Calculated properties

When K<sub>6</sub>O<sub>2</sub>Se [P-31m] is calculated with HSE, the computed band gap is 1.9 eV. When a neutral Al vacancy (site 5 of 5) in Ti3TaCoAl5 [P4mm] (40-atom cell, from the pure elements) is calculated with GGA-PBEsol, the formation energy is 3.1 eV.